| Compound | Case | Functional | Remark | Result |
|---|---|---|---|---|
| amorphous oxide with a metal composition of In:Ga:Zn = 2:3:1 | In atom (with a share of the trapped electrons; neighbours O at 2.13, 2.13, 2.18 and 2.54 Å; nearest metal Ga at 2.62 Å; 1.84 Å from the defect) at an O vacancy holding one H (charge -1; as H on metal; the missing O was bonded to 1 In and 2 Ga; nearest metals Ga at 1.7 Å, In at 1.8 Å, Ga at 2.1 Å, Ga at 3.0 Å and Ga at 3.5 Å) | r2SCAN | such values missed their lab check, which had only other elements; a learned potential made the glass; the structure isn't a minimum in HSE06; metals trap two of the electrons, and in HSE06 such forms are almost never as stable as charge +1; includes a lasting rearrangement of the glass | quadrupole coupling C_Q of ¹¹⁵In -363 MHz; field-gradient asymmetry η 0.34 |
| a-In-Ga-O (cation ratio In:Ga = 2:1) | In atom (bonded to 6 O; to 5 O without the defect; 2.55 Å from the defect) at interstitial H (charge -1; as a hydroxyl; nearest metals In at 2.4 Å, In at 2.5 Å, In at 2.5 Å, In at 2.6 Å and Ga at 3.0 Å) | HSE06 on r2SCAN geometries | such values missed their lab check, which had only other elements; a learned potential made the glass; metals trap two of the electrons, and in HSE06 such forms are almost never as stable as charge +1; includes a lasting rearrangement of the glass | quadrupole coupling C_Q of ¹¹⁵In 117 MHz |
| amorphous oxide with a metal composition of In:Ga:Zn = 3:1:2 | In atom (bonded to 5 O; to 6 O without the defect; 2.65 Å from the defect) at interstitial H (charge +1; as a hydroxyl; nearest metals Ga at 2.3 Å, In at 2.7 Å, In at 2.7 Å, In at 2.9 Å and In at 2.9 Å) | r2SCAN | such values missed their lab check, which had only other elements; a learned potential made the glass; includes a lasting rearrangement of the glass | quadrupole coupling C_Q of ¹¹⁵In 290 MHz; field-gradient asymmetry η 0.39 |
| amorphous In-Ga oxide (In:Ga = 1:2) | In atom (bonded to 5 O; 3.67 Å from the defect) at an O vacancy (charge +2; the missing O was bonded to 1 In and 2 Ga; nearest metals Ga at 2.1 Å, Ga at 2.2 Å, In at 2.9 Å, In at 3.3 Å and Ga at 3.4 Å) | LAK on r2SCAN geometries | such values missed their lab check, which had only other elements; a learned potential made the glass | quadrupole coupling C_Q of ¹¹⁵In 310 MHz |
| amorphous oxide with a metal composition of In:Ga:Zn = 3:1:1 | In atom (bonded to 4 O; to 5 O without the defect; 2.29 Å from the defect) at interstitial H (charge -1; as a hydroxyl; nearest metals In at 2.3 Å, Zn at 2.3 Å, Zn at 2.6 Å, In at 2.7 Å and In at 2.8 Å) | HSE06 on r2SCAN geometries | such values missed their lab check, which had only other elements; a learned potential made the glass; it may ionize in a larger cell; metals trap two of the electrons, and in HSE06 such forms are almost never as stable as charge +1 | quadrupole coupling C_Q of ¹¹⁵In 412 MHz |
| melt-quenched amorphous InGaZnO4 (quench rate 270 K/ps) | In atom (with a share of the trapped electrons; neighbours O at 2.09, 2.16, 2.23 and 2.49 Å; nearest metal In at 2.75 Å; 3.03 Å from the defect) at interstitial H (charge -1; as a hydroxyl; nearest metals Zn at 2.3 Å, Zn at 2.4 Å, In at 3.0 Å, Ga at 3.0 Å and In at 3.0 Å) | r2SCAN | such values missed their lab check, which had only other elements; a learned potential made the glass; metals trap two of the electrons, and in HSE06 such forms are almost never as stable as charge +1 | quadrupole coupling C_Q of ¹¹⁵In -275 MHz; field-gradient asymmetry η 0.25 |
| a-In-Zn-O (cation ratio In:Zn = 1:1) | In atom (bonded to 6 O at 2.12 to 2.42 Å), pristine, quenched model 5 | r2SCAN with semicore states | such values missed their lab check, which had only other elements; a learned potential made the glass | quadrupole coupling C_Q of ¹¹⁵In -58 MHz |
| amorphous oxide with a metal composition of In:Ga:Zn = 1:1:4 | In atom (bonded to 6 O; 2.70 Å from the defect) at an O vacancy holding two H (charge +2; as one H on metal and a hydroxyl; the missing O was bonded to 2 In and 2 Zn; nearest metals In at 1.9 Å, Zn at 2.1 Å, Zn at 2.2 Å, Ga at 3.1 Å and In at 3.2 Å) | LAK on r2SCAN geometries | such values missed their lab check, which had only other elements; a learned potential made the glass; the sign means little, as η is near 1 | quadrupole coupling C_Q of ¹¹⁵In 225 MHz |
| amorphous oxide with a metal composition of In:Ga:Zn = 3:2:1 | In atom (bonded to 5 O; to 6 O without the defect; 3.89 Å from the defect) at an O vacancy (charge 0; the missing O was bonded to 1 In, 1 Ga and 1 Zn; nearest metals Zn at 1.6 Å, Ga at 1.6 Å, In at 2.2 Å, Ga at 3.2 Å and Ga at 3.7 Å) | r2SCAN | such values missed their lab check, which had only other elements; a learned potential made the glass; the sign means little, as η is near 1 | quadrupole coupling C_Q of ¹¹⁵In -215 MHz; field-gradient asymmetry η 0.94 |
| amorphous In-Ga-Zn oxide (In:Ga:Zn = 10:1:1) | In atom (bonded to 5 O; to 6 O without the defect; 2.52 Å from the defect) at an O vacancy (charge +2; the missing O was bonded to 4 In; nearest metals In at 2.1 Å, In at 2.2 Å, In at 2.5 Å, In at 2.6 Å and Zn at 3.4 Å) | r2SCAN | such values missed their lab check, which had only other elements; a learned potential made the glass; the sign means little, as η is near 1 | quadrupole coupling C_Q of ¹¹⁵In -123 MHz; field-gradient asymmetry η 0.96 |
| amorphous oxide with a metal composition of In:Ga:Zn = 5:1:6 | In atom (bonded to 5 O at 2.02 to 2.26 Å), pristine, quenched model 7 | LAK on r2SCAN geometries | such values missed their lab check, which had only other elements; a learned potential made the glass | quadrupole coupling C_Q of ¹¹⁵In 179 MHz |
| amorphous oxide with a metal composition of In:Ga:Zn = 2:1:2 | In atom (with a share of the trapped electrons; neighbours O at 2.06, 2.21 and 2.33 Å; nearest metal Ga at 2.70 Å; 2.45 Å from the defect) at interstitial H (charge -1; as a hydroxyl; nearest metals Zn at 2.3 Å, Zn at 2.4 Å, In at 2.4 Å, Zn at 2.5 Å and Ga at 3.3 Å) | HSE06 on r2SCAN geometries | such values missed their lab check, which had only other elements; a learned potential made the glass; it may ionize in a larger cell; metals trap two of the electrons, and in HSE06 such forms are almost never as stable as charge +1 | quadrupole coupling C_Q of ¹¹⁵In -412 MHz; field-gradient asymmetry η 0.42 |
| amorphous oxide with a metal composition of In:Ga:Zn = 4:1:1 | In atom (with a share of the trapped electrons; neighbours O at 2.07, 2.22, 2.26 and 2.28 Å; nearest metal In at 2.83 Å; 1.9 Å from the defect) at an O vacancy holding one H (charge -1; as H on metal; the missing O was bonded to 3 In and 1 Zn; nearest metals In at 1.9 Å, Zn at 2.2 Å, In at 2.3 Å, In at 2.5 Å and Ga at 3.2 Å) | r2SCAN | such values missed their lab check, which had only other elements; a learned potential made the glass; it may ionize in a larger cell; metals trap two of the electrons, and in HSE06 such forms are almost never as stable as charge +1 | quadrupole coupling C_Q of ¹¹⁵In -344 MHz; field-gradient asymmetry η 0.50 |
| a-In-Zn-O (cation ratio In:Zn = 5:1) | In atom (bonded to 5 O and 1 H; to 5 O without the defect; 1.90 Å from the defect) at interstitial H (charge -1; as H on metal; nearest metals In at 1.8 Å, In at 1.9 Å, Zn at 2.2 Å, Zn at 3.5 Å and In at 3.5 Å) | HSE06 on r2SCAN geometries | such values missed their lab check, which had only other elements; a learned potential made the glass; usually not the lowest form at this charge | quadrupole coupling C_Q of ¹¹⁵In -223 MHz |
| amorphous In-Ga oxide (In:Ga = 1:1) | In atom (bonded to 5 O; 3.76 Å from the defect) at an O vacancy holding one H (charge -1; as H on metal; the missing O was bonded to 1 In and 3 Ga; nearest metals In at 1.5 Å, Ga at 1.7 Å, Ga at 2.1 Å, Ga at 2.7 Å and Ga at 3.0 Å) | HSE06 on r2SCAN geometries | such values missed their lab check, which had only other elements; a learned potential made the glass; metals trap two of the electrons, and in HSE06 such forms are almost never as stable as charge +1; includes a lasting rearrangement of the glass | quadrupole coupling C_Q of ¹¹⁵In -113 MHz |
| amorphous form of In2O3 | In atom (bonded to 5 O; 2.66 Å from the defect) at an O vacancy (charge +2; the missing O was bonded to 4 In; nearest metals In at 2.5 Å, In at 2.5 Å, In at 2.5 Å, In at 2.7 Å and In at 3.5 Å) | LAK on r2SCAN geometries | such values missed their lab check, which had only other elements; a learned potential made the glass; the sign means little, as η is near 1 | quadrupole coupling C_Q of ¹¹⁵In -262 MHz |
| a-In-Zn-O (cation ratio In:Zn = 1:2) | In atom (bonded to 5 O at 2.11 to 2.17 Å), pristine, quenched model 3 | LAK on r2SCAN geometries | such values missed their lab check, which had only other elements; a learned potential made the glass | quadrupole coupling C_Q of ¹¹⁵In 211 MHz |
| amorphous oxide with a metal composition of In:Ga:Zn = 5:1:3 | In atom (bonded to 5 O; to 6 O without the defect; 3.91 Å from the defect) at an O vacancy (charge +2; the missing O was bonded to 3 In and 1 Zn; nearest metals Zn at 2.1 Å, In at 2.5 Å, In at 2.6 Å, In at 2.8 Å and Zn at 3.1 Å) | LAK on r2SCAN geometries | such values missed their lab check, which had only other elements; a learned potential made the glass; includes a lasting rearrangement of the glass | quadrupole coupling C_Q of ¹¹⁵In -278 MHz |
| a-In-Zn-O (cation ratio In:Zn = 2:1) | In atom (bonded to 5 O; to 6 O without the defect; 2.49 Å from the defect) at an O vacancy (charge 0; the missing O was bonded to 4 In; nearest metals In at 2.0 Å, In at 2.0 Å, In at 2.5 Å, In at 2.6 Å and In at 3.3 Å) | HSE06 on r2SCAN geometries | such values missed their lab check, which had only other elements; a learned potential made the glass; it may ionize in a larger cell; includes a lasting rearrangement of the glass | quadrupole coupling C_Q of ¹¹⁵In 290 MHz |
| amorphous In-Ga oxide (In:Ga = 3:1) | In atom (bonded to 5 O; 3.46 Å from the defect) at an O vacancy holding one H (charge +1; as H on metal; the missing O was bonded to 4 In; nearest metals In at 2.2 Å, In at 2.4 Å, In at 2.6 Å, In at 2.7 Å and Ga at 2.9 Å) | LAK on r2SCAN geometries | such values missed their lab check, which had only other elements; a learned potential made the glass | quadrupole coupling C_Q of ¹¹⁵In -133 MHz |
| amorphous In-Ga-Zn oxide (In:Ga:Zn = 1:2:1) | In atom (bonded to 5 O at 2.07 to 2.19 Å), defect-free, quenched sample 7 | r2SCAN with semicore states | such values missed their lab check, which had only other elements; a learned potential made the glass; the sign means little, as η is near 1 | quadrupole coupling C_Q of ¹¹⁵In 288 MHz |
| amorphous oxide with a metal composition of In:Ga:Zn = 1:4:1 | In atom (bonded to 6 O at 2.10 to 2.25 Å), pristine, quenched model 4 | LAK on r2SCAN geometries | such values missed their lab check, which had only other elements; a learned potential made the glass | quadrupole coupling C_Q of ¹¹⁵In -59 MHz |
| amorphous oxide with a metal composition of In:Ga:Zn = 2:1:3 | In atom (bonded to 6 O at 2.05 to 2.22 Å), pristine, quenched model 7 | r2SCAN with semicore states | such values missed their lab check, which had only other elements; a learned potential made the glass | quadrupole coupling C_Q of ¹¹⁵In -161 MHz |
| amorphous oxide with a metal composition of In:Ga:Zn = 1:1:2 | In atom (bonded to 6 O; 3.71 Å from the defect) at interstitial H (charge -1; as a hydroxyl; nearest metals Zn at 2.2 Å, In at 2.4 Å, Zn at 2.4 Å, Zn at 2.7 Å and Zn at 3.0 Å) | HSE06 on r2SCAN geometries | such values missed their lab check, which had only other elements; a learned potential made the glass; it may ionize in a larger cell; metals trap two of the electrons, and in HSE06 such forms are almost never as stable as charge +1 | quadrupole coupling C_Q of ¹¹⁵In 134 MHz |